Calculated properties

formula & system & theory & remark & result \\
\hline
dissociation of adsorbed cyclo[CH(SiH₂)CHCHCHCH] into cyclo[CH(SiH)CHCHCHCH]* and H* on Si/Ti-terminated Ti₅Si₃(0001) & - & rev-vdW-DF2 & the program warned about an electronic state; the barrier may be too low, as DFT didn't follow the whole path & length of the breaking Si-H bond in the transition state 2.56 angstrom; absolute value of the transition-state imaginary frequency, frozen slab 539 cm⁻¹; Bader charge on the adsorbate in the transition state (net) -0.99 e; E_ZPE(TS) − E_ZPE(IS) -0.09 eV \\
H-covered Ge(100)-p(2×1) with all dimers doubly occupied (one H per dimer Ge) & N atom (in F2N; bonded to 2 F, and to Ge of the surface) of reacted NF3 (split into F2N (on Ge) and F (on Ge)), adsorbate coverage of 0.78 per nm² & r2SCAN ΔSCF on r2SCAN+rVV10 geometries & other products may be lower; less sure, as electrons probably drifted into a level that the hole pulls down & N 1s binding energy (referenced to the vacuum level of the adsorbate-free surface, calibrated to one measured line) 406.34 eV \\
amorphous In-Ga-Zn oxide (In:Ga:Zn = 3:1:2) & O atom (bonded to 2 In and 2 Zn; 3.68 Å from the defect) at interstitial H (charge -1; as a hydroxyl; nearest metals Ga at 2.3 Å, Zn at 2.5 Å, In at 2.6 Å, In at 2.8 Å and Zn at 2.8 Å) & DFT-r2SCAN & such values missed their lab check; a learned potential made the glass; it may ionize in a larger cell; metals trap two of the electrons, and in HSE06 such forms are almost never as stable as charge +1 & ¹⁷O quadrupole coupling C_Q (eQV_zz/h) 2.13 MHz; EFG asymmetry parameter η 0.46 \\
the aqueous cleavage of the Sc-N bond of ScF2(H2O)-NHSc(OH)2(H2O) (a cluster model of ScN) by H3PO4 & 3 further explicit waters, etchant at 1 mol/L, a path on which the metal first binds the new group & LC-ωPBE-D3(BJ)/SMD//B3LYP-D4 & this method missed its lab check; the metal has fewer neighbors than in many solids, so may react far more easily than its film; the metal may hold too few waters; ωB97M-V's barriers on metals are below measured ones; forms with a further bridge, which can be much lower, were left out & ΔG‡ at 25 °C (maximum rise in G from the reactants or any prior on- or off-path minimum) 60.1 kJ/mol; log10 of the Eyring rate constant per bond (s⁻¹) at 25 °C and 1 M etchant 2.3 \\
amorphous indium gallium oxide with an atomic In:Ga ratio of 1:2 & O atom (bonded to 1 In and 2 Ga; 3.88 Å from the defect) at interstitial H (charge -1; as a hydroxyl; nearest metals In at 2.5 Å, In at 2.5 Å, In at 2.5 Å, Ga at 2.9 Å and Ga at 3.1 Å) & DFT-r2SCAN & not checked against measurements; a learned potential made the glass; metals trap two of the electrons, and in HSE06 such forms are almost never as stable as charge +1; includes a lasting rearrangement of the glass; without the cell's charged background, about 0.2 eV higher per unit of positive charge; with the core hole its sign may differ & O 1s binding energy shift in the initial-state approximation, relative to the O mean in the pristine film -0.19 eV; defect-induced initial-state shift in the O 1s binding energy of the same atom -0.02 eV \\
H-decorated O vacancy near the interface of amorphous HfO₂ on amorphous Al₂O₃ & z = 5.0 Å into amorphous Al₂O₃, with z = 0 at interface 1 & HISS & one site in one model; shallow levels aren't counted; the passivant doesn't stay bonded at the defect; includes a wider rearrangement of the stack; its depth differs with its charge & equilibrium charge state for EF = E_VBM of a-HfO₂ 3 e; stable charge state with the Fermi level at the conduction band minimum of a-HfO₂ -1 e \\
unsupported w-GaN(0001) film (P6_3mc, 10 cation layers) & 2×2 supercell, 3 OH⁻ adsorbed on the positive surface and as many H⁺ on the negative surface per 35 Å² cell & LDA on r2SCAN+rVV10 geometries & not checked against measurements; sensitive to the arrangement of H & vacuum level offset ΔE_vac (positive polar face minus negative polar face) 1.19 eV \\
I loss from SiI₃OCH₃* to give SiI₂OCH₃* and I* on the Si-terminated (10-12) facet of NbSi₂ already carrying 11.7 O adatoms per nm² & periodic surface cell of 1.53 square nanometres & r2SCAN+rVV10//rev-vdW-DF2 & the same calculation in rev-vdW-DF2 missed its lab check on clean surfaces' barriers; the layer has a lower arrangement that the search missed; the surface itself rearranges; the layer rearranges into a higher form than its reference, and a lower one may exist; may include a further rebuilding of the surface; any barrier to entering the layer is left out & Ea,app (from the gas-phase reactant) -0.03 eV \\
monoclinic HfO₂(-111), starting from the bare surface, with 2 Cl put in place of O at 1.5 per nm² & recoil ejection of HfCl from the surface, E_kick = 24.13 eV away from the surface along its normal, on HfCl as a whole incl. bridging ligands, single run, 6 Hf-O, 1 Hf-Cl and 1 Cl-Hf anchoring bonds, Hf 2.49 Å below the topmost atom, 1.31 nm² cell, 0 K & r2SCAN molecular dynamics & - & polar emission angle of HfCl₂O₂ on clearing the surface 6 degrees; in-plane translational energy of HfCl₂O₂ on leaving the surface 0.05 eV; kinetic part of the HfCl₂O₂ rovibrational energy at escape 1.31 eV; kinetic energy of the substrate when the HfCl₂O₂ group clears the surface 2.74 eV; Δr_max of the slab atoms as the ejected HfCl₂O₂ comes clear 1.29 angstrom \\
LiF(100) & ligand transfer F* + SiHCl(CH3)2 → H* + SiFCl(CH3)2, which hands H to a top Li atom (originally bonded to 5 F), 1.18 nm² cell & ωB97M-V//r2SCAN+rVV10 & not checked against measurements; a surface atom is also pulled from its site & final-state energy before desorption, relative to the separated reactants 2.32 eV \\
amorphous gallium zinc oxide with an atomic Ga:Zn ratio of 1:1 & Ga atom (bonded to 4 O; 3.99 Å from the defect) at an O vacancy holding one H (charge -1; as H on metal; the missing O was bonded to 2 Ga and 2 Zn; nearest metals Ga at 1.1 Å, Ga at 1.7 Å, Zn at 2.3 Å, Zn at 2.4 Å and Zn at 3.5 Å) & DFT-r2SCAN & not checked against measurements; a learned potential made the glass; metals trap two of the electrons; without the cell's charged background, about 0.2 eV higher per unit of positive charge; with the core hole its sign may differ & Ga 1s binding energy shift in the initial-state approximation, relative to the Ga mean in the pristine film -0.16 eV; defect-induced initial-state shift in the Ga 1s binding energy of the same atom -0.15 eV \\
amorphous indium zinc oxide with an atomic In:Zn ratio of 1:1 & O atom (bonded to 2 In and 1 Zn; 3.61 Å from the defect) at interstitial H (charge +1; as a hydroxyl; nearest metals In at 2.4 Å, Zn at 2.4 Å, In at 2.7 Å, Zn at 2.7 Å and In at 2.7 Å) & HSE06 on r2SCAN geometries & such values missed their lab check; a learned potential made the glass & ¹⁷O quadrupole coupling C_Q (eQV_zz/h) 4.71 MHz \\